First-principles data

rev-vdW-DF2 gives I adatom on Si-terminated RhSi(011) (MnP type, b < a < c setting) with 8.8 Cl nm⁻² preadsorbed (supercell area of 1.58 nm²) a shortest I–Rh bond length between adsorbate and surface of 2.67 Å.